compound & system & theory & remark & ⁶⁷Zn NMR quadrupolar coupling parameter C_Q [MHz] & EFG tensor asymmetry \\
\hline
low-density a-InGaZnO4 model with ρ = 4.75 g·cm⁻³ & Zn atom (bonded to 3 O and 1 H; to 4 O without the defect; 1.97 Å from the defect) at an O vacancy holding one H (charge +1; as H on metal; the missing O was bonded to 1 In and 3 Zn; nearest metals Zn at 1.9 Å, In at 1.9 Å, Zn at 2.0 Å, Zn at 3.1 Å and Zn at 3.2 Å) & r²SCAN & such values missed their lab check; a learned potential made the glass & -34.0 & 0.75 \\